First-principles data

Sr2CuO3 (Immm), -0.75% uniaxial strain along [010] by SevenNet-0 (machine-learned potential) -> energy relative to the unstrained structure 0.355 meV per atom, applied uniaxial stress (σ > 0 for tension) -1.016 GPa
GaInS₃ (C2/m, #12), +2% isotropic strain within the (100) plane by PET-OMat-S (machine-learned potential) -> energy relative to the unstrained structure 3.742 meV per atom, direction-averaged in-plane stress σip (positive for tension) 1.349 GPa
InAs, +3% biaxial strain in (110), no Poisson relaxation by AM05 -> energy relative to the unstrained structure 19.13 meV per atom, direction-averaged in-plane stress σip (positive for tension) 3.288 GPa
Sn₂NiCu₅ (Pmm2, #25), under uniaxial strain of +2.4% in the [001] direction by PET-OMat-S (machine-learned potential) -> energy relative to the unstrained structure 1.487 meV per atom, applied uniaxial stress (σ > 0 for tension) 1.377 GPa
Li9Ge4 (P63/mmc), +2.4% uniaxial strain along [0001], other dimensions held by PET-MAD-S 1.6 (machine-learned potential) -> energy relative to the unstrained structure 2.830 meV per atom, applied uniaxial stress (σ > 0 for tension) 2.329 GPa
Nb₂O₅ (Cmmm, #65), under uniaxial strain of +2.4% in the [100] direction by WC -> energy relative to the unstrained structure 5.736 meV per atom, applied uniaxial stress (σ > 0 for tension) 5.619 GPa
hexagonal CdSe, +1.6% biaxial strain in (0001), no Poisson relaxation by DFT (PBEsol) -> energy relative to the unstrained structure 4.408 meV per atom, direction-averaged in-plane stress σip (positive for tension) 1.758 GPa
AlGa₂As₂Sb (Imm2, #44), -2.25% [100] uniaxial strain, lateral dimensions fixed by DFT (PBEsol) -> energy relative to the unstrained structure 5.110 meV per atom, applied uniaxial stress (σ > 0 for tension) -2.885 GPa
Ba2TiSnO6 (Amm2), +2% uniaxial strain along [001] by SevenNet-l3i5+D3(BJ) (machine-learned potential) -> energy relative to the unstrained structure 3.103 meV per atom, applied uniaxial stress (σ > 0 for tension) 3.523 GPa
Mo₂ScCsO₈ (P3̄m1, #164), +1% [11̄00] uniaxial strain, lateral dimensions fixed by DFT (r2SCAN) -> energy relative to the unstrained structure 0.527 meV per atom, applied uniaxial stress (σ > 0 for tension) 0.863 GPa
TaTi (Cmmm, #65), +1% biaxial strain in (010), no Poisson relaxation by EAM (force field) -> energy relative to the unstrained structure 3.411 meV per atom, direction-averaged in-plane stress σip (positive for tension) 2.967 GPa
Ag₂NiPd (Pmmm, #47), +1.6% isotropic strain within the (010) plane by SevenNet-l3i5 (machine-learned potential) -> energy relative to the unstrained structure 3.167 meV per atom, direction-averaged in-plane stress σip (positive for tension) 1.903 GPa